* Ca$_{3}$O$_{9}$Tl$_{4}$ [C2/m]: DFT-HSE06 calculated E$_{gap}$ 1.67 eV
* SrGe2As2 [P42mc]: DFT-HSE06 calculated E$_{gap}$ 0.53 eV
* strontium tellurite [P2$_{1}$/c]: r²SCANh calculated E$_{gap}$ 4.65 eV
* Be$_{2}$CrTe$_{3}$ [P4$_{2}$/mmc]: DFT-HSE06 calculated E$_{gap}$ 2.13 eV